Calculated properties

vdW-DF2 run on Ba-Ir-Ga compound BaIrGa₆ (space group P4/mmm), point defect La_Ba, substituted fraction x = 1/4 (remark: doubtful: it includes the strain energy of another functional's geometry) finished: substitution energy = 0.2 eV
vdW-DF3-opt1 run on skippenite (Bi₂Se₂Te), point defect Ge_Te, substituted fraction x = 1/7 (remark: doubtful: it includes the strain energy of another functional's geometry) finished: substitution energy = 2.1 eV
PET-OMat-S (machine-learned potential) run on SnTi₃O₇ (tin titanium oxide) (space group P2₁/m), point defect Ag_Sn, substituted fraction x = 1/4 finished: substitution energy = 2.0 eV
DFT-HSE06 run on BaCuSi (barium copper silicide) (space group P-6m2), point defect Mn_Cu, substituted fraction x = 1/12 finished: substitution energy = 0.0 eV
r2SCAN+rVV10 run on Cr₂₃C₆ (chromium carbide) (space group Fm-3m), point defect Ge_Cr (12-fold site), substituted fraction x = 1/23 finished: substitution energy = -1.2 eV
BEEF-vdW run on CuHg₂BSe₄ (space group I-4), point defect Cd_Cu, substituted fraction x = 1/5 finished: substitution energy = -0.3 eV
DFT-r2SCAN run on Li₂GeZrSe₄ (space group P2/m), point defect Sb_Se (next to 1 Ge, 3 Li and 2 Zr), substituted fraction x = 1/16 finished: substitution energy = 2.5 eV
DFT-PBEsol run on Ni3Sn (space group P63/mmc), Rh substituting for Ni, 1 in 18 finished: substitution energy = 0.0 eV